Calculated properties

* amorphous SiO2 with 4.1 OH/nm², reaction O-H* + O-Hf(OMe)3* → (O)2Hf(OMe)2* + MeOH (later ligand exchange; following O-H* + Hf(OMe)4 → O-Hf(OMe)3* + MeOH; the grafted Hf is bonded to one O and two OH of the surface), 1.45 nm² cell: r2SCAN+rVV10 (remark: one patch of a glass that a learned potential made) Bader charge on the reacting H atom in the transition state 0.65 e, Bader charge on the reacting Hf atom in the transition state 2.71 e
* amorphous Ga-Zn-O with Ga:Zn = 1:1, Zn atom (bonded to 4 O; 3.55 Å from the defect) at an O vacancy holding two H (charge 0; as two H on metals; the missing O was bonded to 2 Ga and 1 Zn; nearest metals Ga at 1.8 Å, Zn at 1.9 Å, Ga at 2.2 Å, Zn at 3.2 Å and Ga at 3.2 Å): r²SCAN (remark: such values missed their lab check; a learned potential made the glass) ⁶⁷Zn quadrupole coupling constant (C_Q) 16.9 MHz, asymmetry parameter η of the electric field gradient tensor 0.34
* dissociation of adsorbed cyclo[C(CH2CH3)CH2CH2CH2CH2] into cyclo[C(CH2CH3)CH2CH2CH2CH]* and H* on Ni/Si-terminated NiSi(111): harmonic transition-state theory on r2SCAN+rVV10//rev-vdW-DF2 (remark: the same calculation in rev-vdW-DF2 missed its lab check on barriers) log10 of the rate constant of the forward reaction in s⁻¹ at 200 °C 0.4, log10 of the rate constant of the forward reaction in s⁻¹ at 300 °C 2.6, log10 of the rate constant of the forward reaction in s⁻¹ at 400 °C 4.1, log10(k_rev/s⁻¹) at 300 °C, per site at unit coverages -1.8
* Hf2Ni in I4/mcm, r2SCAN structure: r2SCAN + Boltzmann transport with a constant relaxation time (remark: this method missed its lab check on Hall coefficients for a constant mean free path; a component's sign depends on the scattering that is assumed) ordinary low-field Hall coefficient RH for B ∥ a at 295 K (negative for electrons) 1.29 ×10⁻¹⁰ m³/C, ordinary Hall coefficient R0 in the low-field limit (T = 295 K, H ∥ c, negative for electrons) -1.24 ×10⁻¹⁰ m³/C, direction-averaged ordinary low-field Hall coefficient RH at 295 K (negative for electrons) 0.448 ×10⁻¹⁰ m³/C
* O vacancy near the amorphous HfO2/amorphous In2O3 interface, 6.5 Å into the amorphous In2O3 from interface 2, total charge 0, reaction: the O vacancy + H2 → 2 H on its cations: HISS (remark: one path at one site in one model; not checked against measurements) EIS − E(site⁰) − E(H2, gas) 1.03 eV, energy at the top of the minimum-energy path relative to the unreacted neutral site and isolated H2 1.52 eV, relative energy of the final state (zero: separated neutral site and H2 gas molecule) 0.38 eV
* Si(GeH3)2(OH)-H + HF (Si-H cleavage in water, SiGe cluster model), 3 further explicit waters, etchant at 1 mol/L, associative path: r2SCAN-D4/SMD//B3LYP-D4 (remark: this method missed its lab check; the change with temperature is unreliable) common logarithm of the transition-state theory (TST) rate per bond per second in 1 molar etchant at 80 °C 3.8
* a single Cu adatom at an A step (with a square microfacet), with Sn in every second site of its edge, of Cu(111): r2SCAN+rVV10 (remark: the adatom is metastable, as it's lower once it enters or rearranges the surface; the added element's arrangement is assumed) E(step foot) − E(terrace) -0.663 eV
* RhCl(CO)2* → RhCl(CO)* + CO* on Rh(111) precovered with 3.0 Cl atoms/nm², 1.01 nm² cell: rev-vdW-DF2 d(Rh–C) at the transition state for the bond being cleaved 2.25 angstrom, transition-state imaginary-mode wavenumber with immobile slab atoms, sign dropped 68 1/cm, total net Bader charge of the adsorbed species in the TS geometry -0.56 e, change in forward activation energy on including zero-point energy -0.03 eV
* strontium titanate (SrTiO3) in Pm-3m, #221, cubic perovskite structure, in tension along [111], other stresses relaxed: r²SCAN (remark: in r2SCAN the structure is unstable, or nearly so, even before it's strained; run without spin, though a magnetic state lies lower at the highest stress) d_min(Sr–O) at peak stress (neighbor pairs of the unstrained lattice) 2.62 angstrom, largest separation of initially neighbouring strontium and oxygen atoms at the highest stress reached 3.60 angstrom, d_min(Ti–O) at peak stress (neighbor pairs of the unstrained lattice) 2.23 angstrom, largest separation of initially neighbouring titanium and oxygen atoms at the highest stress reached 2.23 angstrom
* isolated system of one neutral tin atom and one neutral tungsten atom, lowest electronic state found, head-on collision, by centre-of-mass energy: scalar-relativistic LDA (remark: not checked against measurements; lacks spin-orbit coupling, which matters here) r_min at 1 eV 1.968 angstrom, r_min at 3 eV 1.891 angstrom, r_min at 10 eV 1.727 angstrom, r_min at 30 eV 1.511 angstrom, r_min at 100 eV 1.236 angstrom
* OH-terminated m-HfO2(-111) (terminal OH: 2.3 nm⁻², bridging OH: 2.3 nm⁻²), surface Hf atom (bonded to 7 O; 1.8 Å below the adsorbate-free surface's top heavy atom) beside reacted SiMe3(OMe) (split into C3H9Si (on O) and CH3O (on Hf)), coverage 0.76 per nm²: r2SCAN on r2SCAN+rVV10 geometries (remark: other products may be lower) ground-state Bader charge of Hf 2.68 e, Bader charge of Hf with the core hole (hole charge included) 2.82 e
* gas-phase dissociative electron attachment e⁻ + MoO2Cl(OiPr) → MoO2(OiPr)⁻ + Cl: PBE0-D3(BJ)//ωB97X-D3(BJ) (remark: not checked against measurements) thermochemical threshold at 0 K 2.65 eV